Simulation summary

monoclinic hafnia in P21/c, #14, point defect Te_O, on the O site with 3 Hf neighbours at a mean 2.08 Å, net spin 1 μB at charge +1 and 0 μB at charge 0; HSE06 (remark: it has rearranged away from the named sites; one charge is never the lowest (negative U); such energies were too low in their lab check); classical (Franck-Condon) emission energy for radiative electron capture at charge +1 1.93 eV; vertical electron photoionization energy of the defect in charge state 0 4.03 eV